Simulation summary

At the r²SCAN level, Tm6Ni2Ga in Immm shows a CIE L* of 79, an a* of 0.00, a CIELAB b* of 5 and a chroma in the CIE L*a*b* colour space of 5.
According to r²SCAN, LaNiAuSi2 in I-4m2 has a CIE L* of 73, an a* of -1, a CIELAB b* of -3 and a chroma in the CIE L*a*b* colour space of 3.
At the r²SCAN level, Ca2MgZnN in P4/mmm shows a CIE L* of 58, an a* of 7, a CIELAB b* of -7 and a chroma in the CIE L*a*b* colour space of 10.
According to r²SCAN, Y4PtZn2Al in R-3m has a CIE L* of 75, an a* of 1, a CIELAB b* of -1 and a chroma in the CIE L*a*b* colour space of 2.
At the r²SCAN level, ZrPt2 in Pnma shows a CIE L* of 76, an a* of 3, a CIELAB b* of 4 and a chroma in the CIE L*a*b* colour space of 5.
At the r²SCAN level, Zr3MoRh2 in P4/mmm shows a CIE L* of 79, an a* of 1, a CIELAB b* of 3 and a chroma in the CIE L*a*b* colour space of 3.
At the r²SCAN level, Hf2CrRh in P4/mmm shows a CIE L* of 75, an a* of 2, a CIELAB b* of 2 and a chroma in the CIE L*a*b* colour space of 3.
According to r²SCAN, SrGaGe in P6_3/mmc has a CIE L* of 71, an a* of 0.00, a CIELAB b* of -1 and a chroma in the CIE L*a*b* colour space of 1.
According to r²SCAN, BaRh4As2 in P4_2/mnm has a CIE L* of 83, an a* of -2, a CIELAB b* of 7 and a chroma in the CIE L*a*b* colour space of 7.
According to r²SCAN, YCoGe3 in Cmmm has a CIE L* of 74, an a* of -1, a CIELAB b* of 2 and a chroma in the CIE L*a*b* colour space of 2.
According to r²SCAN, HfPd2Au4 in C2/m has a CIE L* of 80, an a* of 3, a CIELAB b* of -1 and a chroma in the CIE L*a*b* colour space of 3.
At the r²SCAN level, CaIrZnAl in Cmc21 shows a CIE L* of 79, an a* of -3, a CIELAB b* of 3 and a chroma in the CIE L*a*b* colour space of 4.
At the r²SCAN level, AgZn in I41/amd shows a CIE L* of 90, an a* of 1, a CIELAB b* of 8 and a chroma in the CIE L*a*b* colour space of 8.
At the r²SCAN level, Ag2In in C2/c shows a CIE L* of 86, an a* of 1, a CIELAB b* of 0.00 and a chroma in the CIE L*a*b* colour space of 1.
According to r²SCAN, SrNiPdZn in R3m has a CIE L* of 78, an a* of -1, a CIELAB b* of 1 and a chroma in the CIE L*a*b* colour space of 2.
At the r²SCAN level, TiIrPdZn in I-4m2 shows a CIE L* of 78, an a* of 0.00, a CIELAB b* of 0.00 and a chroma in the CIE L*a*b* colour space of 0.00.